Computed values

Measurements on unstrained NiFe (tetrataenite, P4/mmm) find a density of 8.275 g/cm³ (calculated from cell). At the DFT (PBEsol) level, NiFe (space group Fmmm) (-2% uniaxial strain along [100]) shows a lattice constant a of 4.820 Å, a lattice constant b of 7.133 Å, a lattice constant c of 9.975 Å, a density of 8.874 g/cm³, a mean distance to the nearest neighbour of 2.411 Å and a shortest distance from Fe to its first shell of neighbours of 2.410 Å.

According to DFT (PBEsol), Mo5WNb (space group Fmm2) (under uniaxial strain of -0.8% in the [001] direction) has a lattice constant a of 3.151 Å, a lattice constant b of 4.471 Å, a lattice constant c of 30.97 Å, a density of 11.52 g/cm³, a mean distance to the nearest neighbour of 2.697 Å and a shortest distance from W to its first shell of neighbours of 2.697 Å.

At the DFT (PBEsol) level, La2ScAlO6 (space group P4/mmm) shows a lattice constant a of 3.920 Å, a lattice constant c of 7.717 Å, a density of 6.242 g/cm³ and a mean distance to the nearest neighbour of 2.065 Å.

When BaTiO3 (Pm-3m) is measured, a = 3.98 Å (E2_1 (perovskite type), listed as cubic, diffraction) and the density is 6 g/cm³ (cubic perovskite). According to DFT (r2SCAN), cubic BaTiO3 (space group Pm-3m) has a lattice constant a of 3.994 Å, a density of 6.077 g/cm³, a mean distance to the nearest neighbour of 2.162 Å, a shortest distance from Ti to its first shell of neighbours of 1.997 Å and a longest distance from Ti to its first shell of neighbours of 1.997 Å.

In the lab, BiSc (Fm-3m) shows a = 5.954 Å (NaCl type, X-ray diffraction). According to DFT (PBE), rock-salt BiSc has a lattice constant a of 6.027 Å, a density of 7.704 g/cm³ and a mean distance to the nearest neighbour of 3.014 Å.

In experiments on ZrSrO3 (perovskite, Pnma), a = 4.101 Å (on the paper's own axes). In experiments on unstrained ZrSrO3 (Pnma), the density is 5.48 g/cm³. According to DFT (r2SCAN), orthorhombic ZrSrO3 (space group Pnma) (under uniaxial strain of -3% in the [010] direction) has a lattice constant a of 5.878 Å, a lattice constant b of 7.972 Å, a lattice constant c of 5.852 Å, a density of 5.495 g/cm³, a mean distance to the nearest neighbour of 2.166 Å and a shortest distance from Sr to its first shell of neighbours of 2.490 Å.

At the DFT (PBE) level, AsMn2SbO6 (space group R3m) (biaxially strained by -3% in the (0001) plane) shows a lattice constant a of 5.424 Å, a lattice constant c of 14.97 Å, a density of 5.260 g/cm³, a mean distance to the nearest neighbour of 1.909 Å, a shortest distance from As to its first shell of neighbours of 1.863 Å and a longest distance from As to its first shell of neighbours of 1.863 Å.

According to DFT (PBEsol), CuNiMn2Sb2 (space group R3m) (under uniaxial strain of -0.8% in the [0001] direction) has a lattice constant a of 4.187 Å, a lattice constant c of 20.32 Å, a density of 7.682 g/cm³, a mean distance to the nearest neighbour of 2.523 Å, a shortest distance from Sb to its first shell of neighbours of 2.511 Å and a longest distance from Sb to its first shell of neighbours of 2.957 Å.

According to DFT (PBE), NiPdSi2 (space group Pmn21) (under uniaxial strain of -4.5% in the [010] direction) has a lattice constant a of 3.516 Å, a lattice constant b of 5.191 Å, a lattice constant c of 5.922 Å, a density of 6.800 g/cm³, a mean distance to the nearest neighbour of 2.353 Å and a shortest distance from Ni to its first shell of neighbours of 2.369 Å.

At the DFT (PBE) level, Fe3LaSi2 (space group P6/mmm) (biaxially strained by +2.4% in the (0001) plane) shows a lattice constant a of 5.431 Å, a density of 6.508 g/cm³, a mean distance to the nearest neighbour of 2.519 Å, a shortest distance from La to its first shell of neighbours of 3.136 Å and a longest distance from La to its first shell of neighbours of 3.264 Å.

According to PBE+D3(BJ), Sn3MgO4 (space group Amm2) (+1.6% biaxial strain in the (001) plane) has a lattice constant a of 3.968 Å, a lattice constant b of 7.668 Å, a lattice constant c of 9.267 Å, a density of 5.234 g/cm³, a mean distance to the nearest neighbour of 2.125 Å and a shortest distance from O to its first shell of neighbours of 2.013 Å.

At the DFT (PBE) level, NbZrN2 (space group P3m1) shows a lattice constant a of 3.194 Å, a lattice constant c of 15.52 Å, a density of 7.708 g/cm³, a mean distance to the nearest neighbour of 2.243 Å, a shortest distance from Nb to its first shell of neighbours of 2.221 Å and a longest distance from Nb to its first shell of neighbours of 2.242 Å.

At the DFT (PBEsol) level, GeSi13 (space group R3m) (biaxially strained by +1.2% in the (0001) plane) shows a lattice constant a of 3.898 Å, a lattice constant c of 65.67 Å, a density of 2.523 g/cm³, a mean distance to the nearest neighbour of 2.357 Å, a shortest distance from Ge to its first shell of neighbours of 2.391 Å and a longest distance from Ge to its first shell of neighbours of 2.402 Å.

At the DFT (PBEsol) level, a 2D sheet of WNbS2Se2 shows a lattice constant a of 3.287 Å, a lattice constant b of 5.704 Å, a mean distance to the nearest neighbour of 2.461 Å and a height between the outermost atoms of 3.381 Å.

At the DFT (PBEsol) level, ordered Mg2Ge0.5Si0.5O4 (space group P3m1) shows a lattice constant a of 5.968 Å, a lattice constant c of 4.871 Å, a density of 3.602 g/cm³, a mean distance to the nearest neighbour of 1.808 Å, a shortest distance from Mg to its first shell of neighbours of 2.019 Å and a longest distance from Mg to its first shell of neighbours of 2.241 Å.

According to DFT (PBEsol), ordered Mg0.25Cd0.5Zn0.25O (space group Cm) (under 5 GPa) has a lattice constant a of 12.57 Å, a lattice constant b of 3.337 Å, a lattice constant c of 5.742 Å, a density of 5.861 g/cm³, a mean distance to the nearest neighbour of 1.995 Å and a shortest distance from Zn to its first shell of neighbours of 1.925 Å.